Formula; Symmetry; Method; Result
rhombohedral lanthanum chromite; -; r2SCAN+U; "m_n* parallel to the (001) plane 0.96 m_e; electron effective mass m_e* along the c direction 1.1 m_e"
Ra2PoF2; I4/mmm; r2SCAN+rVV10; "m_n* parallel to the (001) plane 0.20 m_e; electron effective mass m_e* along the c direction 0.23 m_e"
Co1 Rb1 Rh1 S3; P21/m; r2SCAN meta-GGA; "conduction-band effective mass at 4° from [101] 2.1 m_e; m_e* along b 8.4 m_e; conduction-band effective mass at 3° from [10−1] 20 m_e"
MnV5O12; C2; r2SCAN+U; "effective mass m_n* for electrons 11° away from the c axis 2.8 m_e; electron effective mass at 11° from the normal to the bc plane 6.9 m_e; m_e* along b 14 m_e"
F6 Rb2 Rh1; P-3m1; r2SCAN meta-GGA; m_n* parallel to the (001) plane 20 m_e
platinum disulfide; R-3m; r2SCAN+rVV10; "m_n* parallel to the (001) plane 0.47 m_e; electron effective mass m_e* along the c direction 0.61 m_e"
Cs2ReO2F4; C2/m; r2SCAN meta-GGA; m_e* along b 8.6 m_e
Cl9 K3 Rh2; P63/mmc; r2SCAN+rVV10; "m_n* parallel to the (001) plane 1.6 m_e; electron effective mass m_e* along the c direction 1.2 m_e"
FrFe(CO3)2; R-3; r2SCAN+U; m_n* parallel to the (001) plane 4.9 m_e
O4 Po1 Sr2; Pbam; r2SCAN meta-GGA; "electron effective mass m_e* along the c direction 0.27 m_e; a-axis electron effective mass 1.6 m_e; m_e* along b 10 m_e"
RbInSiO4; P31c; r2SCAN meta-GGA; "m_n* parallel to the (001) plane 0.47 m_e; electron effective mass m_e* along the c direction 0.54 m_e"
Ba2AuF6; Cmce; r2SCAN meta-GGA; "m_e* along b 2.0 m_e; a-axis electron effective mass 4.3 m_e; electron effective mass m_e* along the c direction 9.2 m_e"
TlInCr2O8; C2/m; r2SCAN meta-GGA; "a-axis electron effective mass 2.1 m_e; m_e* along b 2.5 m_e; effective electron mass along c* 6.8 m_e"
C18H8F6N2; P21/c; r2SCAN+rVV10; "electron mass 11° off the a-axis 2.9 m_e; effective mass of electrons at an angle of 11° to the normal of the ab plane 4.5 m_e; m_e* along b 19 m_e"
C10H17N3O4; P21; r2SCAN+rVV10; "m_e* along b 6.1 m_e; effective mass m_n* for electrons 16° away from the c axis 12 m_e; electron effective mass at 16° from the normal to the bc plane 15 m_e"
Br8 In2 Pb3; C2/m; r2SCAN+rVV10; "m_e* along b 0.40 m_e; conduction-band effective mass at 19° from [101] 0.51 m_e; conduction-band effective mass at 22° from [10−1] 1.0 m_e"